{"compound": "cubic HfNiRhZn", "space_group": "F-43m, #216", "method": "DFT-r2SCAN", "R(450 nm) [%]": 42, "R(550 nm) [%]": 43, "R(633 nm) [%]": 37, "R(650 nm) [%]": 39}
{"compound": "FeAsO4", "space_group": "P3121", "method": "r2SCAN+U", "per-atom electron population of the occupied O(2p) states": 5.0, "centroid of the occupied O 2p PDOS (E_VBM = 0) [eV]": -2.29}